an adatom of Al on free-standing monolayer GaTe; r²SCAN+rVV10 (remark: the same atoms are lower as another defect; not checked against measurements); formation energy when neutral (from fcc Al): 2.65 eV
Sb adsorbed on free-standing single-layer GaSe; r²SCAN+rVV10 (remark: not checked against measurements); formation energy when neutral (from solid Sb): 2.59 eV
2% biaxially tensile-strained free-standing ML 2H-WSe₂ containing one F_Se defect; r²SCAN+rVV10 (remark: a lower bound, as the guest's own compounds aren't counted; not checked against measurements); formation energy when neutral (W-rich, with F from F2 gas): -1.20 eV; formation energy when neutral (Se-rich, with F from F2 gas): -0.41 eV
Mo_W defect in freestanding single-layer 2H-WS₂ at −2% biaxial strain; HSE06 (remark: a lower bound, as the guest's own compounds aren't counted; not checked against measurements); formation energy when neutral (W-rich, with Mo from bcc Mo): -0.21 eV; formation energy when neutral (S-rich, with Mo from bcc Mo): -2.91 eV
free-standing 2H-MoSe₂ ML with Mn at one Mo site and an H atom adsorbed beside it; r²SCAN+rVV10 (remark: the same atoms are lower as another defect; not checked against measurements); formation energy when neutral (from α-Mn, H2 gas and bcc Mo): 2.14 eV
Si_S point defect in suspended monolayer GaS; HSE06 (remark: not checked against measurements); formation energy when neutral (from diamond-structure Si and α-S): 3.41 eV
substitutional Ag on the Pd site in a freestanding pentagonal PdS₂ monolayer; r²SCAN+rVV10 (remark: not checked against measurements); formation energy when neutral (from fcc Ag and fcc Pd): 1.37 eV
Al adatom on freestanding 1L β-arsenene; r²SCAN+rVV10 (remark: depends on the cell's size; not checked against measurements); formation energy when neutral (from fcc Al): 2.05 eV
single Zr atom adsorbed on a suspended 2H-MoTe₂ monolayer; rev-vdW-DF2 (remark: the same atoms are lower as another defect; not checked against measurements); formation energy when neutral (from hcp Zr): 4.09 eV
vacancy of B beside O on N's site in free-standing monolayer h-BN; r²SCAN+rVV10 (remark: not checked against measurements); formation energy when neutral (from O2 gas, α-B and N2 gas): 5.31 eV
Si on Ge's site in free-standing monolayer GeSe (puckered); HSE06 (remark: not checked against measurements); formation energy when neutral (from diamond-structure Si and diamond-structure Ge): 0.49 eV
intralayer Co interstitial in free-standing monolayer 1T-HfS₂; r²SCAN+rVV10 (remark: the same atoms are lower as another defect; not checked against measurements); formation energy when neutral (from hcp Co): 1.33 eV